We ran GGA-PBEsol on Au$_{5}$InP (gold indium phosphide) [P4/mmm] and found that its energy of formation is 0.02 eV/atom.

When NaAuS$_{2}$ (sodium gold sulfide) [C2/m] is calculated with GGA-PBEsol, the energy of formation is -0.51 eV/atom.

When ScSO [Cmce] is calculated with r²SCAN, the energy of formation is -2.70 eV/atom.

We ran LDA on the Ta-Mo-Rh-Pt compound TaMoRhPt [Pmmm] and found that its energy of formation is -0.49 eV/atom.